Calculations on tetrakis(dimethylamido)hafnium adsorbed on a full inhibitor layer of bis(dimethylamino)dimethylsilane (bound by SiMe2(NMe2)2 → SiC6H17N2* + ½ H2; 0.7 per nm²) on clean Co(0001) surface (A = 1.47 nm² per cell) with r²SCAN+rVV10 (remark: the inhibitors move aside, over an unknown barrier) yield a shortest distance from the molecule's Hf to the surface's Co of 2.84 Å, a shortest distance from the molecule's N to the surface's Co of 2.00 Å, a height of the precursor's Hf above the undisturbed layer's top heavy atom of -1.9 Å and a net Bader charge of the adsorbed molecule of 0.04 e.